Simulation summary

* (11-20)-oriented CuSrP surface in P-6m2, 14.1 Å thick film: r²SCAN+SOC (remark: doubtful: it includes the strain energy of another functional's geometry) surface energy 0.98 J/m^2
* MgCa2BaSi2O8 in P-3, point defect Na_{Ca}, substituted fraction x = 1/6: PBEsol+D3(BJ) (remark: doubtful: it includes the strain energy of another functional's geometry) energy of substitution 4.99 eV
* AuPtNb10 in P-1: r2SCAN enthalpy of formation -0.17 eV atom⁻¹
* CuAgMg in P4/nmm: r2SCAN electronic density of states near the Fermi level (within about 0.2 eV) 0.296 states/eV per atom